cubic BN, vacancy–C complex (V_{B}–C_{B}), charge 0, spin 1, about Cs symmetry, nucleus: B with 4 N at 1.51 to 1.58 Å, 3.04 Å from the atom with the most spin, mean of 2 alike by hybrid DFT (HSE06) (remark: in a test radical the isotropic part was over 25% off the all-electron value) => principal ¹¹B hyperfine value (smallest in size) -6.13 MHz, principal ¹¹B hyperfine value (middle in size) -9.17 MHz, principal ¹¹B hyperfine value (largest in size) -9.91 MHz, core-polarization part of the isotropic ¹¹B hyperfine coupling 0.91 MHz